DFT results

At the SevenNet-l3i5 (machine-learned potential) level, TiZrPb2O6 (space group Pmm2, No. 25) (initial structure: Pm) shows a total energy with respect to the Pmm2 structure of 0.00 meV atom⁻¹.

According to AM05, Ta2O5 (space group Cmmm, No. 65) (remark: doubtful: it includes the strain energy of another functional's geometry) has a total energy with respect to the Pmm2 structure of -41.05 meV atom⁻¹.